Computed values

Calculations on hexagonal TaCsF3 in P6_3/mmc with r2SCAN meta-GGA yield an atomic volume of 18.7 A^3/atom. With r2SCAN meta-GGA, we obtain for orthorhombic Mo2Ti3HfGe4 in Amm2 a formation energy from the elements of -0.61 eV/atom. Calculations on tetragonal TaFeSr2O6 in P4/mmm with r2SCAN meta-GGA (remark: doubtful: the k-mesh, or the interpolation on it, may be too coarse) yield a largest atomic spin magnetic moment of 3.995 μB. Calculations on Pd5Cu in P4/mmm with DFT (PBEsol) yield a C33 of 227.2 GPa, a C44 of 88.14 GPa, a Poisson's ratio νH in the Hill approximation of 0.375, a longitudinal sound speed in the polycrystalline material of 4.806 km/s, a polycrystalline shear wave velocity of 2.150 km/s and a Debye temperature derived from elastic moduli of 299.4 K. With HSE06 hybrid DFT, we obtain for monoclinic PbGe3SSe3 in Cm a calculated bandgap energy of 0.81 eV. Calculations on triclinic Pt14VNb in P-1 with HSE12s yield a N(E) within ~0.4 eV of EF of 0.617 states/eV per atom. With r2SCAN+D3(BJ), we obtain for trigonal Sn2TiZr2Se10 in P3m1 a direction-averaged hole mass mh (harmonic mean) of 0.866 mₑ. With WC, we obtain for tetragonal CdMgTe2 in P-4m2 an electron effective mass m* of 0.12 mₑ.